InAgMg2Se4 in I-42m | PET-OMat-S+D3(BJ) (machine-learned potential) | c44: 18.82 GPa | Poisson's ratio νH in the Hill approximation: 0.378
ordered Mg0.5Hg0.5Te in P3m1 | PET-MAD-S 1.6 (machine-learned potential) | c44: 11.66 GPa | Poisson's ratio νH in the Hill approximation: 0.335 | speed of sound (longitudinal, polycrystalline): 3.122 km s⁻¹ | aggregate shear-wave velocity VS: 1.555 km s⁻¹ | elastic Debye temperature θD: 159.3 K
Co6Nb4Ta3 in R-3m | PET-OMat-S (machine-learned potential) | c44: 66.34 GPa | Poisson's ratio νH in the Hill approximation: 0.309 | speed of sound (longitudinal, polycrystalline): 5.255 km s⁻¹ | aggregate shear-wave velocity VS: 2.760 km s⁻¹ | elastic Debye temperature θD: 377.8 K
CaFe2BiO6 in R3 | CHGNet 0.3.0 (machine-learned potential) | c44: 39.86 GPa | Poisson's ratio νH in the Hill approximation: 0.230